HSE03 run on Hg4Sn2S4TeSe (space group Amm2) finished: computed bandgap energy = 0.00 eV
DFT-PBE run on NaAgBr2 (space group P3m1), on the lattice of NaAgCl2 finished: computed bandgap energy = 1.86 eV
rev-vdW-DF2 run on WMo2VSe8 (space group Pmm2), using the WMo2VS8 cell parameters finished: computed bandgap energy = 0.00 eV
hybrid DFT (HSE06) run on TiVO4 (space group I-4m2) finished: computed bandgap energy = 0.00 eV